Calculated properties

Te-I(0001) slab, 6.0 Å film by PBE+D3(BJ) → surface energy per unit area 0.4 J/m²